Calculations on scandium indium tin nitride (Sc4InSnN) (space group Cmcm, orthorhombic) with r²SCAN yield a number of 3d electrons per scandium atom in filled states of 1.7, a normalized first moment of the occupied Sc 3d projected density of states about EF of -2.26 eV, a number of 5s electrons per indium atom in filled states of 1.3, a normalized first moment of the occupied In 5s projected density of states about EF of -5.86 eV, a number of 5p electrons per indium atom in filled states of 2.8 and a normalized first moment of the occupied In 5p projected density of states about EF of -1.62 eV.
With r²SCAN, we obtain for strontium calcium rhodium nitride (SrCaRh2N2) (space group P-4m2, tetragonal) an unsigned quadrupole coupling constant (QCC) of N of 2.32 MHz and a maximum nitrogen nuclear quadrupole resonance (NQR) frequency of 1.80 MHz.
With r²SCAN, we obtain for the Y-Cd compound YCd3 (space group Fm-3m, cubic) a mean Bader atomic volume of yttrium of 17.1 Å3 and a mean Bader atomic volume of cadmium of 24.5 Å3.
With r2SCAN shifted to the HSE06 gap, we obtain for rubidium thallium palladium oxide (Rb2Tl2PdO6) (space group C2/m, monoclinic) a zero-frequency electronic refractive index of 2.21, an electronic part of the relative permittivity (εel) of 4.90, a RI at 589 nm of 2.35, a Δn (long-wavelength limit) of 0.282, a refractive-index anisotropy at 589 nm of 0.353 and an Abbe number (νd) of 11.